Computed values

crystal  space group  case  theory  remark  result
Ti2Cr  I4/mmm, no. 139  -  r2SCAN+rVV10  -  density of states within about 0.2 eV of the Fermi level 1.576 states/eV per atom; mean Fermi velocity 2.574 10⁵ m/s
KNaCd2Sb2  P-3m1, no. 164  (11-20) face, 7.2 Å film  hybrid DFT (HSE06)  -  surface energy 0.38 J/m²
PtTe  -  (101) slab, about 14 Å thick, with Se for the outermost Te  DFT-PBEsol  -  electron affinity 5.08 eV
PtPd6Ag2  C2/m, no. 12  (100) face, 4.1 Å film  DFT (r2SCAN)  -  density of states within about 0.2 eV of the Fermi level 1.944 states/eV per atom
Ca2Ir2RuAu  C2/m, no. 12  -  DFT (LDA)  -  density of states within about 0.4 eV of the Fermi level 0.883 states/eV per atom
In5Ga2P7  P1, no. 1  -  DFT (r2SCAN)  -  calculated widest gap near the Fermi level 1.243 eV; calculated gap between filled and empty levels 1.243 eV
ordered Mg0.5Hg0.5S  Cm, no. 8  -  DFT (r2SCAN)  -  volume 22.2 Å³ per atom
1T-SnSSe  -  neutral V_S defect, 27-atom cell, from the pure elements  rev-vdW-DF2  doubtful  defect formation energy 1.62 eV
Hf2CrSi2  P4/mbm, no. 127  -  r2SCAN+rVV10  -  density of states within about 0.4 eV of the Fermi level 0.451 states/eV per atom
KBPO4F  Cc, no. 9  neutral V_F defect, 48-atom cell, from the pure elements  hybrid DFT (HSE06)  -  defect formation energy 6.55 eV
PtTa2S4Se2  -  P_Se defect in a sheet, 1 in 10  hybrid DFT (HSE06)  doubtful: it includes the strain energy of another functional's geometry  substitution energy 1.38 eV
L21 YPd2Sn  -  (110) face, 4.7 Å film  HISS  doubtful: it includes the strain energy of another functional's geometry  surface energy 1.02 J/m²
RuGeSi  P4/nmm, no. 129  (001) face, 5.4 Å film  PET-MAD-S 1.6 (machine-learned potential)  -  surface energy 1.12 J/m²
BaCuSn  C2/m  (110) surface, 8.3 Å film  r2SCAN+SOC  -  calculated band gap 0.00 eV
W5Ir4Ni  P4/mmm, no. 123  -  hybrid DFT (HSE06)  -  density of states within about 0.2 eV of the Fermi level 0.384 states/eV per atom
RuRhPt2Al4  P4mm, no. 99  (110) face, 6.5 Å film  DFT-PBEsol  -  work function 4.85 eV